Computed values

Q: What does r²SCAN+rVV10 give for the band of the rock of CH3 bonded to Si (the highest in wavenumber of 3 such; 3 modes per cell) at the reacting site after the step N-H* + SiMe3(NMe2) → N-SiMe3* + HNMe2 on NH2/NH-terminated β-Si3N4(10-10) (4.5 NH2 nm⁻², 4.5 NH nm⁻²) (1.3 nm² cell) (remark: not checked against measurements; the product may have lower forms)?
A: The infrared intensity I_⊥ (per cell, field perpendicular to the surface plane) is 50 km/mol.

Task: estimate the rev-vdW-DF2 result for the band of the O-C stretch of CH bonded to two C and O (mixed with the C-C stretch of CH3 bonded to C; rock of CH3 bonded to C; one mode per cell) at the reacting site after the step AlMe2(OiPr) → AlMe(OiPr)* + Me* on bare (0001)-oriented Ru (1.0 nm² cell) (remark: not checked against measurements; the product may have lower forms).
Answer: infrared intensity I_⊥ (per cell, field perpendicular to the surface plane) 16 km/mol

Task: estimate the r²SCAN+rVV10 result for the band of the rock of CH3 bonded to Si (the 3rd highest in wavenumber of 3 such; one mode per cell) at the reacting site after the step SiMe3(NMe2) → SiMe3* + NMe2* on bare buckled-dimer Si(100)-p(2×2) surface (1.2 nm² cell) (remark: not checked against measurements; the product may have lower forms).
Answer: infrared intensity I_⊥ (per cell, field perpendicular to the surface plane) 0.0 km/mol

Task: estimate the r²SCAN+rVV10 result for the band of the Si-O stretch of O bonded to Hf and Si (mixed with the Hf-O stretch of O bonded to Hf and Si; one mode per cell) at the reacting site after the step Hf-O-H* + ZnEt2 → Hf-O-ZnEt* + C2H6 (earlier: HfCl4 binds at O-H and loses Cl as HCl, then H2O replaces the grafted group's Cl with OH, releasing HCl (three times)) on SiO2(101) (α-cristobalite, 4.9 single silanols/nm²) (1.6 nm² cell) (remark: not checked against measurements; the product may have lower forms).
Answer: infrared intensity I_⊥ (per cell, field perpendicular to the surface plane) 330 km/mol

Task: estimate the rev-vdW-DF2 result for the band of the antisymmetric C-H stretch of CH2 bonded to C and Ir (one mode per cell) at the reacting site after the step Ru(EtCp)2 → C14H17Ru* + H* (Ru(EtCp)2 dissociates at a C-H bond of an ethyl's CH3) on bare Ir(111) (1.0 nm² cell) (remark: not checked against measurements; the product may have lower forms).
Answer: infrared intensity I_⊥ (per cell, field perpendicular to the surface plane) 0.5 km/mol

Q: What does rev-vdW-DF2 give for the band of the O-H stretch of weakly hydrogen-bonded OH bonded to Ga and In (one mode per cell) at the reacting site after the step O-H* + SiH3(NiPr2) → O-SiH3* + HNiPr2 on amorphous InGaZnO4 with a surface OH density of 6.9 nm⁻² (1.2 nm² cell) (remark: not checked against measurements; one small patch, and a learned potential made the glass; the product may have lower forms)?
A: The infrared intensity I_⊥ (per cell, field perpendicular to the surface plane) is 49 km/mol.

Q: What does rev-vdW-DF2 give for the band of the antisymmetric W-C stretch of C bonded to O and three W (mixed with the symmetric W-O stretch of O bonded to C and two W; the higher in wavenumber of 2 such; one mode per cell) at the reacting site after the step Mo(CO)6 → Mo(CO)5* + CO* on bare (110)-oriented W (1.1 nm² cell) (remark: not checked against measurements; the product may have lower forms)?
A: The infrared intensity I_⊥ (per cell, field perpendicular to the surface plane) is 0.4 km/mol.

Task: estimate the r²SCAN+rVV10 result for the band of the wag of CH2 bonded to C and Ru (mixed with the bend of OH bonded to two Al; 2 modes per cell) at the reacting site after the step Ru(dmbd)(CO)3 → Ru(dmbd)(CO)2* + CO (dmbd = 2,3-dimethylbutadiene) on hydroxylated α-Al2O3(0001), with 15.3 bridging OH per nm² (1.4 nm² cell) (remark: not checked against measurements; the product may have lower forms).
Answer: infrared intensity I_⊥ (per cell, field perpendicular to the surface plane) 12 km/mol

Task: estimate the r²SCAN+rVV10 result for the band of the antisymmetric C-H stretch of CH3 bonded to Al (2 modes per cell) at the reacting site after the step O-H* + AlMe3 → O-AlMe2* + CH4 on hydroxylated monoclinic HfO2(-111), with 2.3 terminal OH and 2.3 bridging OH per nm² (1.3 nm² cell) (remark: not checked against measurements; the product may have lower forms).
Answer: infrared intensity I_⊥ (per cell, field perpendicular to the surface plane) 9.7 km/mol

Q: What does r²SCAN+rVV10 give for the band of the rock of SiH3 bonded to Si (mixed with the motion of the slab's own bonds; 2 modes per cell) at the reacting site after the step SiH4(g) → SiH3* + H* (at the two atoms of one dimer (bare Si and bare Si)) on clean Si0.25Ge0.75(001)-2×1 (2.5 nm² cell) (remark: not checked against measurements; the product may have lower forms)?
A: The infrared intensity I_⊥ (per cell, field perpendicular to the surface plane) is 1.2 km/mol.

Task: estimate the rev-vdW-DF2 result for the band of the wag of H bonded to Mo and Si (one mode per cell) at the reacting site before the step Cl* + SiH3* → SiH3Cl (earlier: SiH3Cl dissociates at its bond to Cl) on bare (110)-oriented Mo (1.1 nm² cell) (remark: not checked against measurements).
Answer: infrared intensity I_⊥ (per cell, field perpendicular to the surface plane) 0.2 km/mol

Task: estimate the r²SCAN+rVV10 result for the band of the O-H stretch of weakly hydrogen-bonded OH bonded to three La (the higher in wavenumber of 2 such; one mode per cell) at the reacting site after the step O-HfCl3* + H2O → O-HfCl2(OH)* + HCl (earlier: HfCl4 binds at O-H and loses Cl as HCl) on hydroxylated hexagonal La2O3(0001) at a coverage of 10.0 OH per nm² (1.2 nm² cell) (remark: not checked against measurements; one of several forms of this termination; the product may have lower forms).
Answer: infrared intensity I_⊥ (per cell, field perpendicular to the surface plane) 14 km/mol